Simulation summary

compound, space group, system, functional, remark, result
O vacancy with added 2 F near the interface of SiO2 on Si0.75Ge0.25(001) strained to Si, -, 1.8 Å into the a-SiO2 from interface 1, HISS, one site in one model; its depth differs with its charge; not checked against measurements, "total energy gain from adding 2 free F atoms, charge state 0 throughout 10.83 eV; energy gained on binding 2 isolated fluorine atoms, Fermi level at the VBM of Si0.75Ge0.25 10.83 eV; binding energy relative to 2 free F atoms (positive if bound), Fermi level at mid-gap of Si0.75Ge0.25 10.83 eV; E_bind (positive = bound) referenced to 2 F atoms in vacuum, EF = EC of Si0.75Ge0.25 10.83 eV"
IrAl, Pm-3m, "Rh diffusing by the vacancy mechanism, Al-site substitutional–vacancy pair, vacancy also on the Al site", optB86b-vdW on r2SCAN geometries, not checked against measurements; an upper bound; activation energies built on it missed their lab check, "barrier to long-range 3D migration 2.05 eV; highest transition-state energy among the impurity hops, referenced to the ground-state impurity–vacancy complex 1.51 eV"
layered hexagonal (held flat) GaN with Zn on 12.5% of the cation sites and Ge on 12.5% of the cation sites, -, "stress-free, one quasi-random Ga36Zn6Ge6N48 cell", HSE06 on r2SCAN+rVV10 geometries, not checked against measurements, energy referenced to the wurtzite polymorph 453.7 meV per formula unit
bare wurtzite ZnO(10-10) surface, -, "C atom (in CH3; bonded to 3 H, and to Zn of the surface) of the adsorbed product of the step GaMe3 → GaMe2* + Me*, 0.75 nm⁻² coverage", HSE06 ΔSCF on r2SCAN+rVV10 geometries, not checked against measurements; the product may have lower forms, C 1s BE shift relative to C coordinated to 3 H and one Ga in trimethylgallium (TMG) vapor -1.93 eV
Ag interstitial in a-ZrSiO4, -, "q = +1, EF = Eg/2 above the VBM, average of the lowest-energy sites of all cells", PBEsol on r2SCAN geometries, not checked against measurements; a learned potential made the glass, solution energy referenced to bulk Ag 0.75 eV; solution energy with a gas-phase Ag atom as reference -2.34 eV
reaction Mo(PF3)* → Mo* + PF3* on Si-terminated hexagonal MoSi2(10-11), -, -, harmonic transition-state theory on optB88-vdW//rev-vdW-DF2, "the same calculation in rev-vdW-DF2 missed its lab check on barriers; only an estimate, as no saddle converged", "log10 of the forward rate constant in s⁻¹ at 200 °C 1.9; log10 of the forward rate constant in s⁻¹ at 300 °C 4.0; log10 of the forward rate constant in s⁻¹ at 400 °C 5.4; log10 kb (s⁻¹ per site, unit coverages) at 300 °C 5.9"
reaction Ti(CH3)2Cp2(g) + 2 SiHCl3(g) + 18 H2(g) → TiSi2(s) + 12 CH4(g) + 6 HCl(g), -, -, CCSD(T) with measured sublimation enthalpies and rev-vdW-DF2's formation energy of the solid, -, reaction enthalpy at 298 K -7.33 eV
"TiO2:In,Cl (α-PbO2 structure, 1 In_Ti and 1 Cl_O per cell of 16 f.u.)", -, "most stable configuration found, fully relaxed cell, P1 symmetry", HSE06 on r2SCAN+rVV10 geometries, not checked against measurements; the α-PbO2-type cell's phonons weren't tested, calculated Eg 4.14 eV
oxygen vacancy (V_O) in amorphous indium gallium tin oxide with In:Ga:Sn = 1:1:1, -, "per-site values, averaged", HISS + transition-state theory with r2SCAN prefactors, a learned potential made the glass; not checked against measurements, "log₁₀ Γv (Γv in s⁻¹), minimum-barrier vacancy hop, charge +2, T = 100 °C 1.8; log₁₀ Γv (Γv in s⁻¹), minimum-barrier vacancy hop, charge +2, T = 250 °C 5.1; log₁₀ Γv (Γv in s⁻¹), minimum-barrier vacancy hop, charge +2, T = 400 °C 6.9"
SiH2I2 adsorbed on the mixed nickel/silicon-terminated (111) face of NiSi already carrying 7.8 nickel adatoms per square nanometer, -, surface cell area 1.16 nm², rev-vdW-DF2, the surface itself rearranges; an adsorbate has partly split; an adsorbed state may be short-lived; it may split as it lands, shortest I–Ni bond length between adsorbate and surface 2.52 Å; shortest Si–Ni bond length between adsorbate and surface 2.29 Å; longest iodine-silicon bond length in the adsorbate 3.08 Å; longest silicon-hydrogen bond length in the adsorbate 1.50 Å
antipolar orthorhombic (Pbca) ZrO2 with Sn on 6.25% of the cation sites, -, "clamped to the polar phase's (001) plane at 0% biaxial strain, in its own lowest orientation, one quasi-random Zr30Sn2O64 cell", r2SCAN meta-GGA, not checked against measurements, short lattice constant of the pseudocubic cell 5.039 Å; intermediate pseudo-cubic cell parameter 5.068 Å; largest of the three pseudocubic cell lengths 5.297 Å
"SiH2CH3 on Si-precovered (16.1 nm⁻²), Si-terminated CoSi2(111)", -, surface cell area 1.12 nm², r2SCAN+rVV10//rev-vdW-DF2, the same calculation in rev-vdW-DF2 missed its lab check on clean surfaces, "formation energy relative to CH4(g), SiH4(g) and H2(g) -0.63 eV; ΔE_ads relative to the clean surface (positive = weaker adsorption) 0.12 eV"
Ta2N, P-31m, "Os diffusing by the vacancy mechanism, Ta-substitutional, in a pair with V_Ta, rich limits at Δμi = 0 or zero vacancy formation energy, whichever is reached first, without other compounds", optB86b-vdW on r2SCAN geometries, the same calculation in r2SCAN missed its lab check; diffusion in real samples may be far faster, Ta-rich activation energy for diffusion via equilibrium vacancies 5.41 eV; N-rich activation energy for diffusion via equilibrium vacancies 3.86 eV
a-Ga-Zn-O (cation ratio Ga:Zn = 5:1), -, "O atom (bonded to 2 Ga and 1 Zn at 1.82 to 1.94 Å), melt-quench model no. 3, without defects", r2SCAN meta-GGA, such values missed their lab check; a learned potential made the glass, ¹⁷O quadrupole coupling constant (C_Q) 5.36 MHz; asymmetry parameter η of the electric field gradient tensor 0.86
α-cristobalite SiO2(101) with 4.9 single silanols per nm², -, "band of the Si-O stretch of OH bonded to Si (mixed with the bend of OH bonded to Si; motion of the slab's own bonds; 5 modes per cell) at the reacting site before the step O-H* + HfCp(NMe2)3 → O-Hf(NMe2)3* + CpH, 1.6 nm² cell", rev-vdW-DF2, such values missed their lab check in r2SCAN+rVV10, intensity-weighted band centre (harmonic) 894 cm^-1
"cleavage of the SiHF-Si back bond (the Si-Si bond) by aqueous OH⁻ and N(CH3)4⁺ on an edge of a ten-atom Si cluster capped with H, representing a Si(100) face", -, associative route in 1 M pre-associated etchant with 3 extra explicit solvent waters, r2SCAN-D4/SMD//B3LYP-D4, "this method missed its lab check; rough, as its top isn't a saddle", ΔG‡ at 25 °C (maximum rise in G from the reactants or any prior minimum) 28.2 kJ/mol; log10(k_Eyring/s⁻¹) per bond at 25 °C with 1 mol/L pre-associated etchant 7.9
distorted form of the adsorbate-free c-TaN(100) surface, -, "surface Ta atom (bonded to 5 N, and to O of the adsorbate; 0.4 Å below the adsorbate-free surface's top heavy atom) beside reacted SiMe3(OMe) (split into C3H9Si (on N) and CH3O (on Ta)), 0.65 nm⁻² coverage", PBEsol ΔSCF on r2SCAN+rVV10 geometries, "its lab check passed, but had no case like this; the thin slab distorts; the surface is metastable, as it has a lower form; the slab is probably too thin, so it may be 0.4 eV off; other products may be lower", ΔEB(Ta 4f7/2) relative to the substrate line 0.11 eV
bixbyite In2O3, -, "complex of O-site N and In-site Si, most stable configuration of each charge state", DD-r2SCAN, not checked against measurements, "E(4+/3+) - E_VBM 1.44 eV; pressure coefficient of the (+4/+3) transition level relative to the valence band maximum -60 meV/GPa; pressure dependence of the (+4/+3) level depth below EC, d(EC − ET)/dP 95 meV/GPa"
reaction Al(CH3CH(CH2)CH3)2(iPr-amd)* → Al(CH3CH(CH2)CH3)2* + iPr-amd* on Al-terminated NiAl(100), -, "iPr-amd: N,N'-diisopropylacetamidinate", rev-vdW-DF2, this method missed its lab check, "intrinsic activation energy of the surface step, from the adsorbed reactant 0.23 eV; apparent activation barrier, referenced to the gas-phase reactant -1.83 eV"
cubic Y2O3, Ia-3, "complex of Y-site Ge and an Y vacancy defect, charge -1, spin 1/2, on the Y site with 6 O at a mean 2.28 Å and the Y site with 6 O at a mean 2.28 Å, about C1 symmetry, nucleus: Y with 6 O at 2.20 to 2.49 Å, 2.21 Å from the atom with the most spin", DD-PBE0 on HSE06 geometries, this charge is never the stable one, integrated spin magnetization in the atom's Voronoi volume -0.011 electrons
oxygen-vacancy–fluorine complex near the interface of m-HfO2(001) grown on a-SiO2, -, 6.2 Å into the a-SiO2 from interface 1, HSE06 hybrid DFT, one site in one model, "total spin magnetisation in charge state +1 0.00 μ_B; minimum bond length at the F atom (F–Si bond), charge state +1 1.584 Å; q_IAO(F), charge state +1 -0.54 e"
"Cl_S-doped wurtzite CdS (P63mc, 6.25% of S sites, 1.2×10²¹ cm⁻³)", -, "periodic doping, neutral charge state, lattice vectors held at pristine r2SCAN+rVV10 values, SOC off", TASK on r2SCAN geometries, the same calculation in HSE06 missed its lab check, calculated band gap change of the undoped host at the same electron concentration in a jellium background -0.106 eV; absorption-edge blueshift for the pristine host with as many added electrons and a uniform compensating background 1.230 eV; conductivity effective mass of the undoped host with an equal electron concentration in jellium 0.521 m_e; bare free-carrier plasmon energy of the impurity-free host with the same number of added electrons in jellium 1.82 eV
ordered Ga0.125Al0.875N, Cm, "N-site Se, ordered alloy, Wyckoff position 4b coordinated by 3 Al and 1 Ga atoms at 1.90 Å on average", HSE06 hybrid DFT, a lower state may be missing; a charge may not be stable; a further charge may be stable; this method missed its lab check, minimum stable charge state -1 e
"Si(100)-(2×1) with two H atoms per dimer, one at each end", -, "C atom (in C5H5Ni; bonded to H, 2 C and Ni; one of 5 alike) of the adsorbed product of the step Si-H* + NiCp2 → Si-Ni(C5H5)* + CpH, 0.85 nm⁻² coverage", r2SCAN ΔSCF on r2SCAN+rVV10 geometries, not checked against measurements; the product may have lower forms, ΔBE_initial(C 1s) vs. C bonded to 4 H in CH4(g) 1.82 eV